| Crystal | Case | Method | Remark | Result |
|---|---|---|---|---|
| an adlayer of CH3O on Mo(321) | 1.11 nm² cell | r2SCAN+rVV10//rev-vdW-DF2 | the surface itself rearranges; at best metastable in rev-vdW-DF2; a forced packing, past saturation | mean formation energy per adsorbate (14.4 per nm², against CH4(g), H2O(g) and H2(g)) 0.62 eV |
| N(CH3)2(ads) layer on C49-TiSi2(021) (Si-term., a < c < b) | supercell area of 1.36 nm² | r2SCAN+rVV10//rev-vdW-DF2 | not checked against measurements | mean formation energy per adsorbate (0.7 per nm², against CH4(g), NH3(g) and H2(g)) 0.82 eV; mean formation energy per adsorbate (1.5 per nm², against CH4(g), NH3(g) and H2(g)) 0.85 eV; mean formation energy per adsorbate (2.2 per nm², against CH4(g), NH3(g) and H2(g)) 1.05 eV; mean formation energy per adsorbate (2.9 per nm², against CH4(g), NH3(g) and H2(g)) 1.16 eV; mean formation energy per adsorbate (3.7 per nm², against CH4(g), NH3(g) and H2(g)) 1.26 eV; mean formation energy per adsorbate (4.4 per nm², against CH4(g), NH3(g) and H2(g)) 1.35 eV |